Relaxed structures from a DFT study of Zr(CH3O)(CH3) adsorbed on Si-terminated ZrSi2(021) (axes c < a < b)

They can include metastable forms and reference structures, such as a clean host or a free molecule. Learned potentials proposed many of the starting structures, and made any amorphous part.

A slab (C2H6OSi36Zr19), relaxed in rev-vdW-DF2 with the first 30 atoms held:
64
Lattice="9.9472 0 0 -3.7619 9.2084 0 0 0 27.5" pbc="T T F"
Si 2.498 0.55 6
Si 4.559 3.619 6
Si 6.621 6.689 6
Si 7.399 1.712 6.352
Si -0.487 4.781 6.352
Si 1.575 7.851 6.352
Zr 9.669 0.187 7.045
Zr 1.783 3.256 7.045
Zr 3.845 6.326 7.045
Zr 4.782 1.242 7.301
Zr 6.844 4.311 7.301
Zr -1.041 7.381 7.301
Si -0.833 2.787 7.993
Si 1.229 5.856 7.993
Si 3.291 8.926 7.993
Si 2.007 0.879 8.345
Si 4.068 3.949 8.345
Si 6.13 7.018 8.345
Si 5.917 2.707 9.291
Si -1.969 5.777 9.291
Si 0.093 8.846 9.291
Si 8.756 0.8 9.642
Si 0.871 3.869 9.642
Si 2.932 6.939 9.642
Zr 3.141 2.345 10.335
Zr 5.202 5.414 10.335
Zr -2.683 8.484 10.335
Zr 6.14 0.33 10.591
Zr 8.202 3.4 10.591
Zr 0.316 6.469 10.591
Si 0.525 1.879 11.271
Si 2.579 4.954 11.254
Si 4.626 8.021 11.278
Si -0.42 9.187 11.65
Si 5.399 3.066 11.66
Si -2.482 6.114 11.671
Si 7.185 1.819 12.585
Si -0.64 4.883 12.582
Si 1.396 8.01 12.594
Si 2.246 3.007 12.953
Si 4.355 6.028 13.011
Si -3.609 9.014 13.012
Zr 4.525 1.432 13.646
Zr -1.253 7.495 13.643
Zr 6.642 4.464 13.67
Zr -0.464 2.446 13.75
Zr 1.688 5.645 13.765
Zr 3.724 8.629 13.854
Si 1.839 0.919 14.468
Si 3.964 4.09 14.56
Si 5.948 7.125 14.575
Si 7.009 1.966 14.927
Si 1.184 8.133 14.938
Si -0.752 4.948 14.956
Zr 1.729 3.312 15.821
C 1.923 0.996 16.53
H -1.758 9.113 16.638
H 2.854 1.388 17
H 1.025 1.282 17.114
O 1.323 4.124 17.52
H 0.203 5.754 18.106
C 0.814 4.945 18.541
H 1.644 5.395 19.109
H 0.187 4.356 19.23

A slab (C2H6OSi36Zr19), relaxed in rev-vdW-DF2 with the first 30 atoms held:
64
Lattice="9.9472 0 0 -3.7619 9.2084 0 0 0 27.5" pbc="T T F"
Si 2.498 0.55 6
Si 4.559 3.619 6
Si 6.621 6.689 6
Si 7.399 1.712 6.352
Si -0.487 4.781 6.352
Si 1.575 7.851 6.352
Zr 9.669 0.187 7.045
Zr 1.783 3.256 7.045
Zr 3.845 6.326 7.045
Zr 4.782 1.242 7.301
Zr 6.844 4.311 7.301
Zr -1.041 7.381 7.301
Si -0.833 2.787 7.993
Si 1.229 5.856 7.993
Si 3.291 8.926 7.993
Si 2.007 0.879 8.345
Si 4.068 3.949 8.345
Si 6.13 7.018 8.345
Si 5.917 2.707 9.291
Si -1.969 5.777 9.291
Si 0.093 8.846 9.291
Si 8.756 0.8 9.642
Si 0.871 3.869 9.642
Si 2.932 6.939 9.642
Zr 3.141 2.345 10.335
Zr 5.202 5.414 10.335
Zr -2.683 8.484 10.335
Zr 6.14 0.33 10.591
Zr 8.202 3.4 10.591
Zr 0.316 6.469 10.591
Si 0.509 1.89 11.276
Si 2.57 4.955 11.314
Si 4.64 8.024 11.267
Si 5.404 3.045 11.649
Si -2.467 6.126 11.66
Si -0.402 9.167 11.653
Si 7.229 1.837 12.585
Si -0.64 4.892 12.597
Si 1.448 7.918 12.572
Si 2.236 2.912 12.995
Si 4.299 6.01 12.98
Si -3.535 9.105 12.978
Zr 4.57 1.356 13.602
Zr 6.612 4.466 13.62
Zr -1.221 7.53 13.66
Zr 3.749 8.661 13.806
Zr -0.399 2.48 13.856
Zr 1.648 5.535 13.977
Si 3.992 3.895 14.445
Si 6.068 7.209 14.483
Si 1.834 0.999 14.554
Si 7.01 1.964 14.925
Si -0.957 5 14.919
Si 1.255 8.139 14.911
Zr 4.148 6.009 15.958
H 0.975 5.397 16.435
C 2.044 5.554 16.653
H 2.366 4.657 17.222
H 2.068 6.439 17.331
O 5.209 5.556 17.489
H 7.194 5.718 18.038
H 6.486 4.075 18.144
C 6.286 5.148 18.298
H 6.044 5.32 19.359

A slab (C2H6OSi36Zr19), relaxed in rev-vdW-DF2 with the first 30 atoms held:
64
Lattice="9.9472 0 0 -3.7619 9.2084 0 0 0 27.5" pbc="T T F"
Si 2.498 0.55 6
Si 4.559 3.619 6
Si 6.621 6.689 6
Si 7.399 1.712 6.352
Si -0.487 4.781 6.352
Si 1.575 7.851 6.352
Zr 9.669 0.187 7.045
Zr 1.783 3.256 7.045
Zr 3.845 6.326 7.045
Zr 4.782 1.242 7.301
Zr 6.844 4.311 7.301
Zr -1.041 7.381 7.301
Si -0.833 2.787 7.993
Si 1.229 5.856 7.993
Si 3.291 8.926 7.993
Si 2.007 0.879 8.345
Si 4.068 3.949 8.345
Si 6.13 7.018 8.345
Si 5.917 2.707 9.291
Si -1.969 5.777 9.291
Si 0.093 8.846 9.291
Si 8.756 0.8 9.642
Si 0.871 3.869 9.642
Si 2.932 6.939 9.642
Zr 3.141 2.345 10.335
Zr 5.202 5.414 10.335
Zr -2.683 8.484 10.335
Zr 6.14 0.33 10.591
Zr 8.202 3.4 10.591
Zr 0.316 6.469 10.591
Si 0.519 1.882 11.266
Si 2.577 4.947 11.266
Si 4.622 8.031 11.252
Si 3.34 0.014 11.701
Si 5.374 3.042 11.701
Si -2.478 6.118 11.65
Si 7.2 1.83 12.6
Si -0.641 4.885 12.571
Si 1.39 7.991 12.6
Si 4.339 6.064 12.943
Si -3.612 9.037 12.942
Si 2.268 2.931 12.996
Zr 6.657 4.476 13.64
Zr -1.264 7.492 13.639
Zr -0.406 2.484 13.785
Zr 1.671 5.576 13.785
Zr 4.541 1.404 13.865
Zr 3.727 8.633 13.864
Si 1.73 0.799 14.47
Si 4.037 4.236 14.472
Si 5.953 7.138 14.53
Si 7.097 1.981 14.943
Si -0.823 5.008 14.918
Si 1.211 8.029 14.943
Zr 2.267 2.928 15.918
H 4.925 1.149 16.215
C 4.056 1.73 16.602
H 3.519 1.002 17.244
H 4.523 2.505 17.244
O 1.394 3.488 17.541
H -0.23 4.559 18.227
C 0.622 3.972 18.61
H 0.234 3.133 19.209
H 1.235 4.619 19.258

A slab (C2H6OSi36Zr19), relaxed in rev-vdW-DF2 with the first 30 atoms held:
64
Lattice="9.9472 0 0 -3.7619 9.2084 0 0 0 27.5" pbc="T T F"
Si 2.498 0.55 6
Si 4.559 3.619 6
Si 6.621 6.689 6
Si 7.399 1.712 6.352
Si -0.487 4.781 6.352
Si 1.575 7.851 6.352
Zr 9.669 0.187 7.045
Zr 1.783 3.256 7.045
Zr 3.845 6.326 7.045
Zr 4.782 1.242 7.301
Zr 6.844 4.311 7.301
Zr -1.041 7.381 7.301
Si -0.833 2.787 7.993
Si 1.229 5.856 7.993
Si 3.291 8.926 7.993
Si 2.007 0.879 8.345
Si 4.068 3.949 8.345
Si 6.13 7.018 8.345
Si 5.917 2.707 9.291
Si -1.969 5.777 9.291
Si 0.093 8.846 9.291
Si 8.756 0.8 9.642
Si 0.871 3.869 9.642
Si 2.932 6.939 9.642
Zr 3.141 2.345 10.335
Zr 5.202 5.414 10.335
Zr -2.683 8.484 10.335
Zr 6.14 0.33 10.591
Zr 8.202 3.4 10.591
Zr 0.316 6.469 10.591
Si 0.525 1.879 11.271
Si 2.579 4.954 11.253
Si 4.626 8.021 11.278
Si -0.42 9.187 11.65
Si 5.399 3.066 11.66
Si -2.482 6.114 11.671
Si 7.185 1.819 12.585
Si -0.64 4.883 12.582
Si 1.396 8.01 12.594
Si 2.246 3.008 12.952
Si 4.355 6.029 13.011
Si -3.609 9.014 13.012
Zr 4.525 1.432 13.646
Zr -1.252 7.495 13.643
Zr -0.464 2.446 13.75
Zr 6.642 4.464 13.67
Zr 1.688 5.646 13.765
Zr 3.724 8.629 13.854
Si 1.839 0.92 14.467
Si 3.965 4.09 14.559
Si 5.948 7.124 14.575
Si 7.008 1.966 14.927
Si 1.184 8.133 14.938
Si -0.752 4.948 14.956
Zr 1.73 3.312 15.821
C 1.919 0.994 16.529
H -1.775 9.111 16.635
H 2.853 1.376 17.001
H 1.023 1.288 17.113
O 1.333 4.125 17.522
H 0.097 5.655 18.146
C 0.845 4.952 18.548
H 1.673 5.53 18.989
H 0.374 4.343 19.337

A slab (C2H6OSi36Zr19), relaxed in rev-vdW-DF2 with the first 30 atoms held:
64
Lattice="9.9472 0 0 -3.7619 9.2084 0 0 0 27.5" pbc="T T F"
Si 2.498 0.55 6
Si 4.559 3.619 6
Si 6.621 6.689 6
Si 7.399 1.712 6.352
Si -0.487 4.781 6.352
Si 1.575 7.851 6.352
Zr 9.669 0.187 7.045
Zr 1.783 3.256 7.045
Zr 3.845 6.326 7.045
Zr 4.782 1.242 7.301
Zr 6.844 4.311 7.301
Zr -1.041 7.381 7.301
Si -0.833 2.787 7.993
Si 1.229 5.856 7.993
Si 3.291 8.926 7.993
Si 2.007 0.879 8.345
Si 4.068 3.949 8.345
Si 6.13 7.018 8.345
Si 5.917 2.707 9.291
Si -1.969 5.777 9.291
Si 0.093 8.846 9.291
Si 8.756 0.8 9.642
Si 0.871 3.869 9.642
Si 2.932 6.939 9.642
Zr 3.141 2.345 10.335
Zr 5.202 5.414 10.335
Zr -2.683 8.484 10.335
Zr 6.14 0.33 10.591
Zr 8.202 3.4 10.591
Zr 0.316 6.469 10.591
Si 0.519 1.882 11.266
Si 2.578 4.947 11.266
Si 4.622 8.031 11.252
Si 3.34 0.014 11.701
Si 5.374 3.042 11.701
Si -2.478 6.119 11.65
Si 7.2 1.83 12.6
Si -0.641 4.885 12.571
Si 1.39 7.99 12.6
Si 4.338 6.064 12.942
Si -3.611 9.038 12.942
Si 2.268 2.931 12.995
Zr 6.657 4.476 13.639
Zr -1.264 7.492 13.639
Zr -0.406 2.484 13.785
Zr 1.671 5.576 13.785
Zr 4.541 1.404 13.865
Zr 3.727 8.633 13.864
Si 1.729 0.8 14.471
Si 4.037 4.236 14.471
Si 5.952 7.138 14.53
Si 7.097 1.981 14.943
Si -0.823 5.008 14.918
Si 1.212 8.029 14.943
Zr 2.268 2.931 15.917
H 4.923 1.148 16.216
C 4.056 1.732 16.602
H 3.517 1.006 17.245
H 4.526 2.506 17.244
O 1.401 3.516 17.535
H -0.218 4.611 18.194
C 0.635 4.035 18.591
H 0.249 3.216 19.219
H 1.252 4.701 19.216
